Computed values

Formula & Symmetry & Functional & Result \\
\hline
CrNiRh2 & P4/mmm & r²SCAN & average net Bader charge per Cr atom 0.97 e; average net Bader charge per Ni atom 0.00 e; average net Bader charge per Rh atom -0.48 e \\
GaCuCo2Sc4 & R-3m & r²SCAN & average net Bader charge per Sc atom 1.45 e; average net Bader charge per Co atom -1.40 e; average net Bader charge per Cu atom -1.47 e; average net Bader charge per Ga atom -1.52 e \\
TeS & P212121 & r²SCAN+rVV10 & average net Bader charge per Te atom 0.58 e; average net Bader charge per S atom -0.58 e \\
LaCa & P-3m1 & r²SCAN & average net Bader charge per Ca atom 0.67 e; average net Bader charge per La atom -0.36 e \\
HfTeS & P3m1 & r²SCAN+rVV10 & average net Bader charge per Hf atom 2.01 e; average net Bader charge per Te atom -0.83 e; average net Bader charge per S atom -1.18 e \\
FeHfAs & P4/nmm & r²SCAN & average net Bader charge per Hf atom 1.36 e; average net Bader charge per Fe atom 0.21 e; average net Bader charge per As atom -1.57 e \\
FeHfSi & P-62m & r²SCAN & average net Bader charge per Hf atom 1.53 e; average net Bader charge per Fe atom -0.27 e; average net Bader charge per Si atom -1.26 e \\
Ti2Ni2SrO7 & Fmm2 & r²SCAN+U & average net Bader charge per Sr atom 1.65 e; average net Bader charge per Ni atom 1.31 e; average net Bader charge per Ti atom 2.35 e; average net Bader charge per O atom -1.28 e \\
InRu2P & Pmmn & r²SCAN & average net Bader charge per Ru atom -0.19 e; average net Bader charge per In atom 0.46 e; average net Bader charge per P atom -0.09 e \\
AgSrTeF & P4/nmm & r²SCAN & average net Bader charge per Ag atom 0.15 e; average net Bader charge per Sr atom 1.62 e; average net Bader charge per Te atom -0.90 e; average net Bader charge per F atom -0.88 e \\
GaZnPdSr & R3m & r²SCAN & average net Bader charge per Sr atom 1.39 e; average net Bader charge per Pd atom -1.05 e; average net Bader charge per Zn atom 0.04 e; average net Bader charge per Ga atom -0.38 e \\
Mg2Co3Cu & R-3m & r²SCAN & average net Bader charge per Mg atom 1.58 e; average net Bader charge per Co atom -0.77 e; average net Bader charge per Cu atom -0.84 e \\
Ga3HfCl7 & Cm & r²SCAN+rVV10 & average net Bader charge per Ga atom 0.76 e; average net Bader charge per Hf atom 2.48 e; average net Bader charge per Cl atom -0.68 e \\
YbAgGa2 & Pnma & r²SCAN & average net Bader charge per Yb atom 1.38 e; average net Bader charge per Ag atom -0.54 e; average net Bader charge per Ga atom -0.42 e \\
AgNi3Ca2As4 & P-4m2 & r²SCAN & average net Bader charge per Ca atom 1.43 e; average net Bader charge per Ni atom -0.10 e; average net Bader charge per Ag atom -0.10 e; average net Bader charge per As atom -0.62 e \\
ScRbGeSe3 & P21/m & r²SCAN+rVV10 & average net Bader charge per Rb atom 0.81 e; average net Bader charge per Sc atom 1.81 e; average net Bader charge per Ge atom 0.57 e; average net Bader charge per Se atom -1.06 e \\
NbSb2 & C2/m & r²SCAN & average net Bader charge per Nb atom 0.94 e; average net Bader charge per Sb atom -0.47 e \\
TlPSe2S & Immm & r²SCAN+rVV10 & average net Bader charge per Tl atom 0.62 e; average net Bader charge per P atom 0.84 e; average net Bader charge per Se atom -0.44 e; average net Bader charge per S atom -0.59 e \\
TaNb12Bi3 & Pmmm & r²SCAN & average net Bader charge per Ta atom -0.22 e; average net Bader charge per Nb atom 0.27 e; average net Bader charge per Bi atom -1.00 e \\
Pt2CaSi2 & I4/mmm & r²SCAN & average net Bader charge per Ca atom 1.43 e; average net Bader charge per Pt atom -1.33 e; average net Bader charge per Si atom 0.61 e \\
CaCd3I8 & R-3m & r²SCAN+rVV10 & average net Bader charge per Ca atom 1.51 e; average net Bader charge per Cd atom 0.90 e; average net Bader charge per I atom -0.53 e \\
AlZr4C2 & Cmcm & r²SCAN & average net Bader charge per Zr atom 1.45 e; average net Bader charge per Al atom -1.46 e; average net Bader charge per C atom -2.17 e \\
Ni3MgLa2Ge4 & P-4m2 & r²SCAN & average net Bader charge per La atom 1.51 e; average net Bader charge per Mg atom 1.55 e; average net Bader charge per Ni atom -0.49 e; average net Bader charge per Ge atom -0.78 e \\
C17H14N2O3 & P-1 & r²SCAN+rVV10 & average net Bader charge per C atom 0.24 e; average net Bader charge per H atom 0.16 e; average net Bader charge per O atom -1.24 e; average net Bader charge per N atom -1.33 e \\
Ga4Ru5Ti & P4/mmm & r²SCAN & average net Bader charge per Ti atom 1.48 e; average net Bader charge per Ru atom -0.71 e; average net Bader charge per Ga atom 0.52 e \\
Ag3Ni5 & Cmmm & r²SCAN & average net Bader charge per Ni atom 0.07 e; average net Bader charge per Ag atom -0.11 e \\
AmCoCu2Ba2O7 & Pmm2 & r²SCAN+U & average net Bader charge per Ba atom 1.56 e; average net Bader charge per Cu atom 1.11 e; average net Bader charge per Co atom 1.26 e; average net Bader charge per Am atom 2.19 e; average net Bader charge per O atom -1.25 e \\
Pd7Sc4Ge6 & Im-3m & r²SCAN & average net Bader charge per Sc atom 1.64 e; average net Bader charge per Pd atom -0.73 e; average net Bader charge per Ge atom -0.24 e \\
Pd2SrP3 & P21/c & r²SCAN & average net Bader charge per Sr atom 1.53 e; average net Bader charge per Pd atom -0.23 e; average net Bader charge per P atom -0.36 e \\
V4InCuS8 & I-4m2 & r²SCAN & average net Bader charge per Cu atom 0.60 e; average net Bader charge per In atom 1.35 e; average net Bader charge per V atom 1.52 e; average net Bader charge per S atom -1.00 e \\
Ac2SiBr2 & P-3m1 & r²SCAN+rVV10 & average net Bader charge per Ac atom 1.85 e; average net Bader charge per Si atom -2.12 e; average net Bader charge per Br atom -0.79 e \\
Ni6CuAl & P4/mmm & r²SCAN & average net Bader charge per Ni atom -0.35 e; average net Bader charge per Cu atom 0.04 e; average net Bader charge per Al atom 2.08 e \\